Computed values

Ti2PtAgAl2 (P-6m2), (11-20) surface, 4.4 Å film
functional: r²SCAN
E_vac − E_F: 4.58 eV

YbCu2Si2 (I4/mmm), (100) surface, 3.9 Å film
functional: v2-sregTM
E_vac − E_F: 4.05 eV

GaAg2PdY4(10-10) surface (#166), 7.2 Å slab
functional: HISS
E_vac − E_F: 3.15 eV

Ga3Ba2Si(11-20) surface (#187), 6.5 Å slab
functional: PBEsol
E_vac − E_F: 3.19 eV

Al4Cu2Ag(1 0 0) surface (#107), 4.1 Å slab
functional: v2-sregTM
remark: doubtful: the cell's symmetry or starting geometry may have kept it from a lower structure
E_vac − E_F: 4.30 eV

Sc8InS4 (I4/m), (101) surface, 10.3 Å film
functional: r²SCAN
E_vac − E_F: 3.26 eV

holmium dodecaboride (HoB12) (#225), (0 0 1) face, 3.7 Å slab
functional: HSE06
remark: doubtful
E_vac − E_F: 5.95 eV
experimental value: HoB12 (phase not stated): work function = 4.43 eV (compact sample, effective value at 1900 K, thermionic emission)

NiLa2(1 1 0) surface (#12), 14.0 Å slab
functional: BLYP
remark: doubtful: the cells may differ in a second way, such as a distortion that only some of them made, so their differences needn't come from the stated change
E_vac − E_F: 1.45 eV

IrSc6As2(10-10) surface (#189), 6.3 Å slab
functional: r²SCAN
E_vac − E_F: 3.14 eV

GaAuZr4N2(11-20) surface (#187), 8.1 Å slab
functional: HSE06
E_vac − E_F: 3.06 eV

Zn3Ni2Rh(1 0 1) surface (#123), 5.5 Å slab
functional: HSE06
E_vac − E_F: 4.37 eV

SnZrMg, film, in (001) orientation,, slab thickness of about 8 Å, indexed in the ordered cell, Sn atoms nearest the surface replaced with Pb
functional: r²SCAN
E_vac − E_F: 4.12 eV

MoTiSi4(0 0 1) surface (#12), 21.2 Å slab
functional: OFR2
E_vac − E_F: 4.26 eV

Cu3Ag7(1 1 0) surface (#123), 8.1 Å slab
functional: BEEF-vdW
E_vac − E_F: 4.45 eV

Nb4V2C3 (P31m), (10-10) surface, 18.2 Å film
functional: HSE06
E_vac − E_F: 3.30 eV

MgAu3Zn4 (C2/m), (010) surface, 7.3 Å film
functional: r²SCAN
E_vac − E_F: 4.02 eV

kotulskite (palladium monotelluride) (#194), (11-20) face, 6.2 Å slab
functional: r²SCAN+rVV10
E_vac − E_F: 4.79 eV

CaPdCuGa2 (I-4m2), (100) surface, 4.2 Å film
functional: HISS
E_vac − E_F: 3.81 eV

PdNb(1 0 0) surface (#12), 4.5 Å slab
functional: r²SCAN+SOC
E_vac − E_F: 4.29 eV

AuRa2O3(0 0 1) surface (#71), 6.7 Å slab
functional: MGGAC
E_vac − E_F: 1.32 eV

AgIrZrSc(1 1 0) surface (#216), 4.7 Å slab
functional: PBEsol
E_vac − E_F: 3.73 eV

Zn5Cu4Rh(1 1 0) surface (#123), 6.3 Å slab
functional: rev-vdW-DF2
remark: doubtful: the cells may differ in a second way, such as a distortion that only some of them made, so their differences needn't come from the stated change
E_vac − E_F: 4.92 eV

In2AgAsSe2(1 0 0) surface (#119), 10.7 Å slab
functional: WC
E_vac − E_F: 4.71 eV

AuBi (P63/mmc), (10-10) surface, 11.9 Å film
functional: HSEsol
E_vac − E_F: 4.04 eV